First-principles data

| formula | symmetry | system | theory | result |
|---|---|---|---|---|
| Fe₂CoNi₃ | P3̄m1 | (101̄0) surface, t_film = 8.5 Å | r²SCAN-L | magnetic moment 1.54 μB per atom |
| Ta4NbCN4 | P3m1 | neutral Ta-on-Nb antisite, 40-atom cell, from the pure elements | PET-MAD-S 1.6 (machine-learned potential) | formation energy -0.02 eV |
| ordered GeS₀.₂Se₀.₆Te₀.₂ | R3m | substitutional gallium on the germanium site (next to 3 S), substitution level 1/20 | r2SCAN | lattice constant a 3.929 Å; lattice constant c 53.55 Å; mean distance from the doped site to its 3 nearest neighbours 2.720 Å; change in volume per atom -0.542 % |
| Pt2Pd3Zn2 | C2/m | (100) surface, 8.7 Å film | HSE06 | density of states within about 0.2 eV of the Fermi level 0.530 states/eV per atom |
| CaYAgAl | F-43m | (110) surface, 7.7 Å film | HSE06 | work function 3.48 eV |
| FrRbCu₂Te₂ | Cm | (010) surface, t_film = 8.7 Å | r2SCAN | ionization energy 4.05 eV |
| CuPbAsO₄ | P1̄ | (010) surface, t_film = 11.4 Å | r²SCAN+SOC | ionization energy 5.67 eV |
| Fr₂GeP₂ | Ibam | neutral native germanium interstitial, cell size N_atoms = 30 | HSE06 | largest shift of a host atom 1.131 Å |
| MnS₂ | R3̄m | two-dimensional crystal, thickness of 4 layers | HSE06 | magnetic moment 1.00 μB per atom |
| BaSrSbCl | R3m | - | HSE06 | volume 38.0 Å³ per atom |
| Sr₃EuMg₄Bi₈ | Amm2 | - | HSEsol | magnetic moment 0.44 μB per atom |
| Au₃Cu₂ | I4/mmm | substitutional platinum on the copper site, substitution level 1/10 | HISS | density of states within about 0.4 eV of the Fermi level 0.207 states/eV per atom |
| Ti₃VMo₄Pd₄ | I4mm | - | r²SCAN-L | formation energy -0.33 eV per atom |
| SrLa2SnO6 | P21/c | - | MACE-MPA-0 (machine-learned potential) | formation energy -2.86 eV per atom |
| Sc₂Sn₃Bi | I4₁/amd | neutral bismuth-on-scandium antisite defect, 24-atom supercell, referenced to the pure elements | PBEsol | formation energy 2.48 eV |
| TiPd₂Au₄ | C2/m | - | r²SCAN+D3(BJ)-ATM | density of states within about 0.4 eV of the Fermi level 0.473 states/eV per atom |